r2SCAN+rVV10 predicts that the etch step (*Si)2(*SiH)Si(NH2) + H2O(g) → (*Si)2Si(NH2)(OH) + *SiH2 (H2O breaking the Si-Si dimer bond) on dimerized Si(100)-(2×1) with one terminal Si-H bond per dimer atom (1.18 nm² surface cell) has a length of the new Si-O bond in the product of 1.66 Å and a length of the new Si-H bond in the product of 1.48 Å.

HSE06 ΔSCF on r2SCAN geometries gives a Ga atom (neighbours O at 1.84, 1.86 and 1.89 Å; H at 1.52 Å; nearest metal In at 3.05 Å; 1.52 Å from the defect) at an O vacancy holding one H (charge -1; as H on metal; the missing O was bonded to 2 In and 2 Ga; nearest metals In at 1.5 Å, Zn at 1.7 Å, In at 2.3 Å, Ga at 2.8 Å and Ga at 3.7 Å) in amorphous indium gallium zinc oxide with an atomic ratio of In:Ga:Zn = 4:2:3 (remark: not checked against measurements; a learned potential made the glass; metals trap two of the electrons, and in HSE06 such forms are almost never as stable as charge +1; without the cell's charged background, about 0.2 eV higher per unit of positive charge) a core-level Ga 2p binding-energy shift (relative to its element's mean in the defect-free film) of -0.10 eV.

ωB97M-V//r2SCAN+rVV10 gives the reaction Ni* + 2 Cl* + 2 C2H6(g) → Ni vacancy + Ni(C2H5)2(g) + 2 HCl(g) at a top Ni atom (originally bonded to 5 Cl) on NiCl2(10-14) (1.44 nm² cell) (remark: r2SCAN+rVV10 missed its lab check on which materials etch) an overall reaction energy per atom removed of 6.85 eV.

PBEsol + Boltzmann transport with a constant mean free path predicts that Cd2PtBa (Cmcm, orthorhombic) (DFT-r2SCAN optimised structure, a_0 < c_0 < b_0) (remark: not checked against measurements) has a transverse orbital magnetoresistance Δρ/ρ (averaged over three axes, with field times mean free path at 100 T nm) of 3.1 %, a transverse orbital magnetoresistance Δρ/ρ (averaged over three axes, with field times mean free path at 1000 T nm) of 73 %, a longitudinal orbital magnetoresistance Δρ/ρ (averaged over three axes, with field times mean free path at 100 T nm) of 1.7 % and a longitudinal orbital magnetoresistance Δρ/ρ (averaged over three axes, with field times mean free path at 1000 T nm) of 25 %.

HSE06 on r2SCAN geometries predicts that a Ga atom (bonded to 5 O; 3.70 Å from the defect) at an O vacancy holding one H (charge -1; as H on metal; the missing O was bonded to 1 Ga and 3 Zn; nearest metals Zn at 1.7 Å, Zn at 1.8 Å, Zn at 2.3 Å, Ga at 2.8 Å and In at 3.5 Å) in amorphous indium gallium zinc oxide with an atomic ratio of In:Ga:Zn = 1:2:1 (remark: such values missed their lab check; a learned potential made the glass; metals trap two of the electrons, and in HSE06 such forms are almost never as stable as charge +1; the sign means little, as η is near 1) has a quadrupole coupling C_Q of ⁷¹Ga of -9.3 MHz.

HSE06 (relaxed in HSE06) predicts that N on O's site in amorphous In-Zn oxide (In:Zn = 1:2) (at an O site originally bonded to Zn at 1.96 Å, Zn at 2.03 Å, In at 2.06 Å, In at 2.46 Å) (remark: a learned potential made the glass; not checked against measurements, and a related check on crystals missed; one site in one model) has a transition level below conduction band (0/-1) of 0.69 eV and a transition level above valence band (0/-1) of 1.33 eV.

r2SCAN on r2SCAN+rVV10 geometries predicts that one HF molecule in amorphous SiOCN network in which 11% of the atoms are hydrogen (simulation cell Si40O40N18C10H14) (deepest energy well in a single cell, centered 1.89 Å from the closest atom of the undisturbed matrix, with a closest contact of 1.56 Å between H and O) (remark: not checked against measurements; the glass is a bond-switching model; for the intact gas, which may also react with the glass) has a solution energy (from the free gas, negative if bound) of -0.62 eV.

DD-PBE0 on HSE06 geometries gives a Cr-for-In substitution in bixbyite In2O3 (Ia-3, cubic) (charge +1, spin 1, on the In site with 6 O at a mean 2.19 Å, about C2 symmetry, nucleus: Cr with 6 O at 1.90 to 2.12 Å, part of the defect and with the most spin) (remark: not checked against measurements) a quadrupole coupling eQVzz/h of ⁵³Cr of 24.8 MHz.